aqueous [Zr(C2H6O7P2)(H2O)6]²⁺, square antiprismatic, singlet, ligand bound by 2 phosphoryl O, protonated at alcohol O and phosphoryl O ×2; ligand, in any protonation state: 1-hydroxyethane-1,1-diphosphonate by ωB97M-V/SMD//B3LYP-D4 with no outer waters → IAO charge on Zr 1.83 e, intrinsic atomic orbital charge on the 1-hydroxyethane-1,1-diphosphonate ligand -1.04 e, mean IAO fragment charge per aquo ligand 0.20 e, net atomic charge of the most positive H from IAO population analysis 0.449 e
[Zr(C₂H₃O₂)₂(OH)₂(H₂O)] in water, distorted pentagonal bipyramidal, singlet, ligand bound by 4 carboxyl O; ligand, in any protonation state: acetate by ωB97M-V/SMD//B3LYP-D4 with no outer waters → IAO charge on Zr 1.75 e, mean intrinsic atomic orbital charge per acetate ligand -0.53 e, OH2 ligand group charge from intrinsic atomic orbital analysis 0.17 e, average IAO charge per hydroxide ligand -0.44 e, net atomic charge of the most positive H from IAO population analysis 0.442 e
[Zr(H₃SiO₄)(OH)₃(H₂O)₂] in water, distorted octahedral, singlet, ligand bound by 1 O, protonated at O ×3; ligand, in any protonation state: silicate by ωB97M-V/SMD//B3LYP-D4 with no outer waters → IAO charge on Zr 1.72 e, intrinsic atomic orbital (IAO) charge of the H₃SiO₄ ligand -0.66 e, average IAO charge per hydroxide ligand -0.46 e, mean IAO fragment charge per aquo ligand 0.16 e, net atomic charge of the most positive H from IAO population analysis 0.437 e
[Zr(OH)₃(H₂O)₃]+ in water, six-coordinate, distorted octahedral, singlet spin state by ωB97M-V/SMD//B3LYP-D4 with no outer waters → IAO charge on Zr 1.76 e, average IAO charge per hydroxide ligand -0.44 e, mean IAO fragment charge per aquo ligand 0.18 e, net atomic charge of the most positive H from IAO population analysis 0.443 e
[ZrF₂(OH)₃(H₂O)]⁻(aq), singlet state, octahedral geometry by ωB97M-V/SMD//B3LYP-D4 with no outer waters → IAO charge on Zr 1.74 e, IAO atomic charge averaged over the F ligands -0.65 e, average IAO charge per hydroxide ligand -0.53 e, OH2 ligand group charge from intrinsic atomic orbital analysis 0.14 e, net atomic charge of the most positive H from IAO population analysis 0.430 e
[Zr(H₂O)₈]⁴⁺ in the aqueous phase, square-antiprismatic geometry, singlet state by ωB97M-V/SMD//B3LYP-D4 with no outer waters → IAO charge on Zr 1.92 e, mean IAO fragment charge per aquo ligand 0.26 e, net atomic charge of the most positive H from IAO population analysis 0.458 e
aqueous [Zr(OH)(H2O)6]³⁺, pentagonal bipyramidal, singlet by ωB97M-V/SMD//B3LYP-D4 with no outer waters → IAO charge on Zr 1.85 e, mean IAO fragment charge per aquo ligand 0.23 e, OH ligand charge (IAO) -0.25 e, net atomic charge of the most positive H from IAO population analysis 0.454 e
[ZrF₃(OH)₂(H₂O)]⁻(aq), singlet state, octahedral geometry by ωB97M-V/SMD//B3LYP-D4 with no outer waters → IAO charge on Zr 1.79 e, IAO atomic charge averaged over the F ligands -0.63 e, OH2 ligand group charge from intrinsic atomic orbital analysis 0.15 e, average IAO charge per hydroxide ligand -0.52 e, net atomic charge of the most positive H from IAO population analysis 0.433 e
[Zr(H₃SiO₄)(OH)(H₂O)₆]2+ in water, dodecahedral, singlet, ligand bound by 1 O, protonated at O ×3; ligand, in any protonation state: silicate by ωB97M-V/SMD//B3LYP-D4 with no outer waters → IAO charge on Zr 1.77 e, intrinsic atomic orbital (IAO) charge of the H₃SiO₄ ligand -0.43 e, mean IAO fragment charge per aquo ligand 0.18 e, OH ligand charge (IAO) -0.43 e, net atomic charge of the most positive H from IAO population analysis 0.442 e
aqueous [Zr(CO3)(OH)2(H2O)3], pentagonal bipyramidal, singlet, ligand bound by 2 O; ligand, in any protonation state: carbonate by ωB97M-V/SMD//B3LYP-D4 with no outer waters → IAO charge on Zr 1.74 e, intrinsic atomic orbital (IAO) charge of the CO₃ ligand -1.36 e, mean IAO fragment charge per aquo ligand 0.18 e, average IAO charge per hydroxide ligand -0.46 e, net atomic charge of the most positive H from IAO population analysis 0.440 e
aqueous [Zr(OH)4(H2O)2], distorted octahedral, singlet by ωB97M-V/SMD//B3LYP-D4 with no outer waters → IAO charge on Zr 1.71 e, mean IAO fragment charge per aquo ligand 0.15 e, average IAO charge per hydroxide ligand -0.51 e, net atomic charge of the most positive H from IAO population analysis 0.434 e
[ZrCl₃(OH)₂(H₂O)]⁻(aq), singlet state, octahedral geometry by ωB97M-V/SMD//B3LYP-D4 with no outer waters → IAO charge on Zr 1.43 e, IAO atomic charge averaged over the Cl ligands -0.58 e, average IAO charge per hydroxide ligand -0.41 e, OH2 ligand group charge from intrinsic atomic orbital analysis 0.16 e, net atomic charge of the most positive H from IAO population analysis 0.436 e